Simulation summary

At the r²SCAN+U level, Li4Ti3V3Sb2O16 [P1] shows an electron occupation of the 5p subshell per antimony atom of 1.4, a centroid of the occupied Sb 5p PDOS (E_VBM = 0) of -5.15 eV, an electron occupation of the 2p subshell per oxygen atom of 5.0 and a centroid of the occupied O 2p PDOS (E_VBM = 0) of -4.19 eV.
According to r²SCAN+U, ScCrV2O6 [P1] has an electron occupation of the 2p subshell per oxygen atom of 5.0 and a centroid of the occupied O 2p PDOS (E_VBM = 0) of -4.31 eV.
According to r2SCAN, Sr2NiSn2 [C2/m] has an electron occupation of the 3d subshell per nickel atom of 9.0, a centroid of the occupied Ni 3d PDOS (EF = 0) of -1.47 eV, an electron occupation of the 5s subshell per tin atom of 1.6, a centroid of the occupied Sn 5s PDOS (EF = 0) of -7.15 eV, an electron occupation of the 5p subshell per tin atom of 3.5 and a centroid of the occupied Sn 5p PDOS (EF = 0) of -1.89 eV.
At the r2SCAN level, SrCo4Ga8 [I4/mmm] shows an electron occupation of the 3d subshell per cobalt atom of 7.8, a centroid of the occupied Co 3d PDOS (EF = 0) of -2.45 eV, an electron occupation of the 4s subshell per gallium atom of 1.1, a centroid of the occupied Ga 4s PDOS (EF = 0) of -6.91 eV, an electron occupation of the 4p subshell per gallium atom of 2.3 and a centroid of the occupied Ga 4p PDOS (EF = 0) of -4.16 eV.
At the r2SCAN level, Cs2U3OsO12 [R-3m] shows an electron occupation of the 5d subshell per osmium atom of 5.1, a centroid of the occupied Os 5d PDOS (EF = 0) of -5.07 eV, an electron occupation of the 2p subshell per oxygen atom of 4.6 and a centroid of the occupied O 2p PDOS (EF = 0) of -3.93 eV.
According to r2SCAN, ordered Mg0.5Zn0.5Pt [P4/mmm] has an electron occupation of the 5d subshell per platinum atom of 9.3, a centroid of the occupied Pt 5d PDOS (EF = 0) of -3.28 eV, an electron occupation of the 3d subshell per zinc atom of 10 and a centroid of the occupied Zn 3d PDOS (EF = 0) of -7.35 eV.
According to r2SCAN, Ca2Ag3ZnGa4 [P-4m2] has an electron occupation of the 4p subshell per gallium atom of 2.7 and a centroid of the occupied Ga 4p PDOS (EF = 0) of -2.55 eV.
At the r²SCAN+U level, KNaCuSi4O10 [P-1] shows an electron occupation of the 2p subshell per oxygen atom of 5.2 and a centroid of the occupied O 2p PDOS (E_VBM = 0) of -3.27 eV.
According to r2SCAN, Mg2RhO2(BO3) [Pbam] has an electron occupation of the 4d subshell per rhodium atom of 7.3, a centroid of the occupied Rh 4d PDOS (E_VBM = 0) of -2.20 eV, an electron occupation of the 2p subshell per boron atom of 1.0, a centroid of the occupied B 2p PDOS (E_VBM = 0) of -6.48 eV, an electron occupation of the 2p subshell per oxygen atom of 5.1 and a centroid of the occupied O 2p PDOS (E_VBM = 0) of -4.50 eV.
According to r2SCAN, CaY2InO [P4/mmm] has an electron occupation of the 4d subshell per yttrium atom of 2.0, a centroid of the occupied Y 4d PDOS (EF = 0) of -2.39 eV, an electron occupation of the 5s subshell per indium atom of 1.2, a centroid of the occupied In 5s PDOS (EF = 0) of -6.06 eV, an electron occupation of the 5p subshell per indium atom of 2.9 and a centroid of the occupied In 5p PDOS (EF = 0) of -1.97 eV.
At the r2SCAN level, LaPdGeSi [Cmcm] shows an electron occupation of the 5d subshell per lanthanum atom of 2.2, a centroid of the occupied La 5d PDOS (EF = 0) of -2.52 eV, an electron occupation of the 4f subshell per lanthanum atom of 0.2, a centroid of the occupied La 4f PDOS (EF = 0) of -1.77 eV, an electron occupation of the 4d subshell per palladium atom of 9.2 and a centroid of the occupied Pd 4d PDOS (EF = 0) of -4.24 eV.
According to r2SCAN, Hf4InC2S [P-6m2] has an electron occupation of the 2p subshell per carbon atom of 3.3, a centroid of the occupied C 2p PDOS (EF = 0) of -3.84 eV, an electron occupation of the 3p subshell per sulfur atom of 4.6 and a centroid of the occupied S 3p PDOS (EF = 0) of -5.50 eV.
According to r2SCAN, Zr5Zn2Sb [I4/mcm] has an electron occupation of the 5p subshell per antimony atom of 3.7 and a centroid of the occupied Sb 5p PDOS (EF = 0) of -3.74 eV.
According to r2SCAN, Mg2Pt2Ga3 [C2/m] has an electron occupation of the 5d subshell per platinum atom of 9.1, a centroid of the occupied Pt 5d PDOS (EF = 0) of -4.05 eV, an electron occupation of the 4s subshell per gallium atom of 1.2, a centroid of the occupied Ga 4s PDOS (EF = 0) of -6.91 eV, an electron occupation of the 4p subshell per gallium atom of 2.5 and a centroid of the occupied Ga 4p PDOS (EF = 0) of -3.89 eV.
According to r2SCAN, La2IrGa2 [C2/m] has an electron occupation of the 4s subshell per gallium atom of 1.2, a centroid of the occupied Ga 4s PDOS (EF = 0) of -6.27 eV, an electron occupation of the 4p subshell per gallium atom of 2.0 and a centroid of the occupied Ga 4p PDOS (EF = 0) of -2.18 eV.
According to r2SCAN, La3Rh2Ge7 [Cmmm] has an electron occupation of the 5d subshell per lanthanum atom of 2.2, a centroid of the occupied La 5d PDOS (EF = 0) of -2.77 eV, an electron occupation of the 4f subshell per lanthanum atom of 0.2, a centroid of the occupied La 4f PDOS (EF = 0) of -1.58 eV, an electron occupation of the 4d subshell per rhodium atom of 8.3 and a centroid of the occupied Rh 4d PDOS (EF = 0) of -2.98 eV.
At the r²SCAN+rVV10 level, C5H6ClN3O [Pnma] shows an electron occupation of the 2p subshell per carbon atom of 2.4, a centroid of the occupied C 2p PDOS (E_VBM = 0) of -4.52 eV, an electron occupation of the 1s subshell per hydrogen atom of 0.7, a centroid of the occupied H 1s PDOS (E_VBM = 0) of -4.11 eV, an electron occupation of the 2p subshell per oxygen atom of 4.0 and a centroid of the occupied O 2p PDOS (E_VBM = 0) of -3.67 eV.
At the r2SCAN level, Eu3Co2In15 [P4/mbm] shows an electron occupation of the 5d subshell per europium atom of 1.8, a centroid of the occupied Eu 5d PDOS (EF = 0) of -2.67 eV, an electron occupation of the 4f subshell per europium atom of 6.9, a centroid of the occupied Eu 4f PDOS (EF = 0) of -0.55 eV, an electron occupation of the 3d subshell per cobalt atom of 8.0 and a centroid of the occupied Co 3d PDOS (EF = 0) of -1.47 eV.
At the r²SCAN+U level, KBaMnO4 [Pnma] shows an electron occupation of the 2p subshell per oxygen atom of 5.0 and a centroid of the occupied O 2p PDOS (E_VBM = 0) of -2.96 eV.
At the r²SCAN+rVV10 level, C12H20N4O2 [P-1] shows an electron occupation of the 2p subshell per nitrogen atom of 3.4 and a centroid of the occupied N 2p PDOS (E_VBM = 0) of -5.17 eV.
According to r²SCAN+rVV10, C10H20Cl3NbO2 [P-1] has an electron occupation of the 2p subshell per oxygen atom of 4.2, a centroid of the occupied O 2p PDOS (E_VBM = 0) of -5.05 eV, an electron occupation of the 3p subshell per chlorine atom of 5.5 and a centroid of the occupied Cl 3p PDOS (E_VBM = 0) of -2.37 eV.
According to r²SCAN+rVV10, InSbCl6 [P3] has an electron occupation of the 5s subshell per indium atom of 0.8, a centroid of the occupied In 5s PDOS (E_VBM = 0) of -7.07 eV, an electron occupation of the 5p subshell per indium atom of 1.4, an electron occupation of the 5s subshell per antimony atom of 2.0, a centroid of the occupied Sb 5s PDOS (E_VBM = 0) of -7.07 eV and an electron occupation of the 5p subshell per antimony atom of 1.9.
At the r2SCAN level, Ag3Te2Se [Immm] shows an electron occupation of the 4p subshell per selenium atom of 4.7 and a centroid of the occupied Se 4p PDOS (EF = 0) of -2.73 eV.
According to r²SCAN+rVV10, Zn2AsBr [I-42d] has an electron occupation of the 4p subshell per bromine atom of 5.6 and a centroid of the occupied Br 4p PDOS (E_VBM = 0) of -3.63 eV.
At the r2SCAN level, TbYV2O8 [I-4m2] shows an electron occupation of the 5d subshell per terbium atom of 1.1, a centroid of the occupied Tb 5d PDOS (E_VBM = 0) of -2.58 eV, an electron occupation of the 4d subshell per yttrium atom of 1.1, a centroid of the occupied Y 4d PDOS (E_VBM = 0) of -2.55 eV, an electron occupation of the 3d subshell per vanadium atom of 2.9 and a centroid of the occupied V 3d PDOS (E_VBM = 0) of -3.00 eV.
At the r2SCAN level, Ba2Ca6Rh [Fm-3m] shows an electron occupation of the 5p subshell per barium atom of 6.0, a centroid of the occupied Ba 5p PDOS (EF = 0) of -14.49 eV, an electron occupation of the 4d subshell per rhodium atom of 9.2 and a centroid of the occupied Rh 4d PDOS (EF = 0) of -2.06 eV.
At the r2SCAN level, Nb5Si2Sb [I4/mcm] shows an electron occupation of the 5p subshell per antimony atom of 3.3 and a centroid of the occupied Sb 5p PDOS (EF = 0) of -4.57 eV.
At the r2SCAN level, ordered Hf0.5Zr0.5NbGe [I4mm] shows an electron occupation of the 5d subshell per hafnium atom of 3.0, a centroid of the occupied Hf 5d PDOS (EF = 0) of -2.01 eV, an electron occupation of the 4d subshell per zirconium atom of 3.1, a centroid of the occupied Zr 4d PDOS (EF = 0) of -1.90 eV, an electron occupation of the 4d subshell per niobium atom of 4.3 and a centroid of the occupied Nb 4d PDOS (EF = 0) of -2.11 eV.
At the r2SCAN level, Hf2ZrIrAu2Al3 [Amm2] shows an electron occupation of the 5d subshell per hafnium atom of 3.0, a centroid of the occupied Hf 5d PDOS (EF = 0) of -2.47 eV, an electron occupation of the 4d subshell per zirconium atom of 3.0, a centroid of the occupied Zr 4d PDOS (EF = 0) of -2.21 eV, an electron occupation of the 5d subshell per iridium atom of 8.1 and a centroid of the occupied Ir 5d PDOS (EF = 0) of -3.37 eV.
At the r²SCAN+rVV10 level, Si2C2H3Cl5 [P-1] shows an electron occupation of the 3p subshell per silicon atom of 1.9, an electron occupation of the 2p subshell per carbon atom of 3.5, a centroid of the occupied C 2p PDOS (E_VBM = 0) of -3.84 eV, an electron occupation of the 1s subshell per hydrogen atom of 0.7, a centroid of the occupied H 1s PDOS (E_VBM = 0) of -4.85 eV and an electron occupation of the 3p subshell per chlorine atom of 5.4.
According to r²SCAN+rVV10, Cs6IBr5 [C2/m] has an electron occupation of the 5p subshell per cesium atom of 6.0, a centroid of the occupied Cs 5p PDOS (E_VBM = 0) of -6.54 eV, an electron occupation of the 5p subshell per iodine atom of 5.8, a centroid of the occupied I 5p PDOS (E_VBM = 0) of -0.10 eV, an electron occupation of the 4p subshell per bromine atom of 5.8 and a centroid of the occupied Br 4p PDOS (E_VBM = 0) of -0.54 eV.
According to r2SCAN, Zr3RhC [Cmcm] has an electron occupation of the 4d subshell per zirconium atom of 2.9, a centroid of the occupied Zr 4d PDOS (EF = 0) of -2.16 eV, an electron occupation of the 4d subshell per rhodium atom of 8.3, a centroid of the occupied Rh 4d PDOS (EF = 0) of -2.86 eV, an electron occupation of the 2p subshell per carbon atom of 3.3 and a centroid of the occupied C 2p PDOS (EF = 0) of -2.98 eV.